Calculated properties

glassy Ge22Sb13S44Se21; r2SCAN+rVV10 (remark: a learned potential made the glass; this method failed its lab check; its conductivities tend to be low); Allen–Feldman (AF) thermal conductivity at T = 300 K: 0.168 W/m·K; α(300 K): 0.129 mm²/s